## AgZn2InTe4 in I-42m, #121
r2SCAN meta-GGA results
modulus of rigidity (G): 19 GPa
E-modulus: 49 GPa

## LaCo2Ge2(105) slab in I4/mmm, #139
r2SCAN meta-GGA results
surface energy σ: 1.23 J/m²

## SrYScTe4 in P2/m, #10
HSE06+D3 results
magnetic moment per atom: 0.00 Bohr magnetons per atom

## CaNiAl4(010) slab in Cmcm, #63, ISPIN = 1
r2SCAN meta-GGA results
work function φ: 4.07 eV

## MgNi4O8 in Imm2, #44
r2SCAN+U results
magnetic moment per atom: 0.15 Bohr magnetons per atom

## cobalt monotelluride in F-43m, #216
r2SCAN+rVV10 results
calculated minimum direct band gap: 0.84 eV

## CoRu6In in P4/mmm
r2SCAN meta-GGA results
remark: the magnetic order is undecided
maximum magnetic moment on an individual atom: 1.69 μ_B
magnetisation μ0M: 0.24 T
spin polarization ratio at the Fermi energy (absolute value): 6 %

## Tc3Ni(0001) slab in P63/mmc, #194
RPA, on RPBE's structures results
adsorption energy of CO in the random phase approximation: -1.41 eV

## Tl24SrHg7Br40 in I-4m2
HSEsol results
magnetic moment per atom: 0.00 Bohr magnetons per atom

## YNi9Si3 in C2/m, #12
r2SCAN meta-GGA results
volume per atom: 11.8 Å3/atom

## Ta3Se2 in I4/mmm
vdW-DF-cx results
magnetic moment per atom: 0.00 Bohr magnetons per atom

## Ta3AlC2 in P63/mmc, interstitial Ne
r2SCAN meta-GGA results
Ne binding energy (one added atom): -5.67 eV
volume occupied by a single inserted Ne atom: 12.4 Å3
M_tot(host cell + one Ne atom) − M_tot(host cell): 0.00 μ_B

## Tl4PbTe3 in I4/mcm, (112) surface
r2SCAN meta-GGA results
remark: perhaps lowered by a distortion
surface energy σ: 0.22 J/m²

## ScOsGe in P-62m, #189
r2SCAN meta-GGA results
modulus of rigidity (G): 100 GPa
E-modulus: 253 GPa

## In2Sn3S7 in P21/m, #11
HSE06 hybrid DFT results
calculated minimum direct band gap: 1.02 eV
calculated SOC-corrected band gap: 1.02 eV

## MgCoAl4 in Cmcm, #63
r2SCAN meta-GGA results
compression modulus: 89 GPa